We ran r2SCAN on V2Fe (space group P-3m1, No. 164) (on the lattice of V2Ru) and found that its average nearest-neighbor distance ⟨d_NN⟩ is 2.550 Å and its ⟨d_NN⟩ (Fe site, 8-fold coordination) is 2.578 Å.

When NbW4Mo (space group C2/m, No. 12) (+3% uniaxial strain along [010], other dimensions held) is calculated with r2SCAN, the average nearest-neighbor distance ⟨d_NN⟩ is 2.747 Å, the distance from niobium to the closest atom in its first coordination shell is 2.752 Å and the maximum distance from Nb to its first-shell neighbors is 2.823 Å.

When V2MoO8 (space group Cmm2, No. 35) (+2% uniaxial strain along [100], other dimensions held) is calculated with r2SCAN, the average nearest-neighbor distance ⟨d_NN⟩ is 1.728 Å, the distance from molybdenum to the closest atom in its first coordination shell is 1.693 Å and the maximum distance from Mo to its first-shell neighbors is 1.906 Å.

We ran PBEsol on MgY4Se7 (space group Cm) (+3% uniaxial strain along [010], other dimensions held) and found that its average nearest-neighbor distance ⟨d_NN⟩ is 2.783 Å, its distance from magnesium to the closest atom in its first coordination shell is 2.681 Å and its maximum distance from Mg to its first-shell neighbors is 2.798 Å.

We ran r2SCAN on Lu2AsBi (space group R-3m, No. 166) (on the lattice of La2AsBi) and found that its average nearest-neighbor distance ⟨d_NN⟩ is 3.170 Å and its ⟨d_NN⟩ (Lu site, 6-fold coordination) is 3.216 Å.

We ran PBEsol on ordered Cd0.75Hg0.25S (space group Cmmm, No. 65) (on the lattice of Mg3HgS4) and found that its average nearest-neighbor distance ⟨d_NN⟩ is 2.586 Å and its ⟨d_NN⟩ (Cd site, 6-fold coordination) is 2.632 Å.

When TaZr2 (space group Cmmm, No. 65) (on the lattice of TaNb2) is calculated with r2SCAN, the average nearest-neighbor distance ⟨d_NN⟩ is 2.837 Å and the ⟨d_NN⟩ (Zr site, 8-fold coordination) is 2.870 Å.

We ran HSE06 on MgTeO4 (space group I-4, No. 82) (on the lattice of MgSeO4) and found that its average nearest-neighbor distance ⟨d_NN⟩ is 1.818 Å and its ⟨d_NN⟩ (Te site, 4-fold coordination) is 1.797 Å.

When Zr4W (space group I4/m, No. 87) (on the lattice of Ta4W) is calculated with r2SCAN, the average nearest-neighbor distance ⟨d_NN⟩ is 2.737 Å and the ⟨d_NN⟩ (Zr site, 14-fold coordination) is 3.036 Å.

When NaCa2SbO (space group P4/mmm, No. 123) (on the lattice of NaCa2AsO) is calculated with r2SCAN, the average nearest-neighbor distance ⟨d_NN⟩ is 2.469 Å and the ⟨d_NN⟩ (Sb site, 12-fold coordination) is 3.253 Å.

We ran r2SCAN on ZnSe (space group P3m1, No. 156) (+3% biaxial strain in the (0001) plane, other dimensions held) and found that its average nearest-neighbor distance ⟨d_NN⟩ is 2.484 Å, its distance from selenium to the closest atom in its first coordination shell is 2.481 Å and its maximum distance from Se to its first-shell neighbors is 2.511 Å.

When Al2AsPSe8 (space group P1) (on the lattice of Sc2AsPSe8) is calculated with rVV10, the average nearest-neighbor distance ⟨d_NN⟩ is 2.357 Å and the ⟨d_NN⟩ (Al site, 6-fold coordination) is 2.726 Å.

When Sc4Ge2Br3Cl (space group Cm) (on the lattice of Y4Ge2Br3Cl) is calculated with r2SCAN+D3(BJ), the average nearest-neighbor distance ⟨d_NN⟩ is 2.787 Å and the ⟨d_NN⟩ (Sc site, 6-fold coordination) is 2.808 Å.

When Co2AlGe2 (space group P-3m1, No. 164) (+2% biaxial strain in the (0001) plane, other dimensions held) is calculated with r2SCAN, the average nearest-neighbor distance ⟨d_NN⟩ is 2.377 Å, the distance from germanium to the closest atom in its first coordination shell is 2.352 Å and the maximum distance from Ge to its first-shell neighbors is 2.873 Å.

We ran r2SCAN on MgYScHfO6 (space group R3) (-3.6% biaxial strain in the (0001) plane, other dimensions held) and found that its average nearest-neighbor distance ⟨d_NN⟩ is 2.014 Å, its distance from hafnium to the closest atom in its first coordination shell is 2.001 Å and its maximum distance from Hf to its first-shell neighbors is 2.122 Å.

We ran r2SCAN on Ba3In4O9 (space group R-3) (on the lattice of Ba3Sc4O9) and found that its average nearest-neighbor distance ⟨d_NN⟩ is 2.214 Å and its ⟨d_NN⟩ (In site, 6-fold coordination) is 2.144 Å.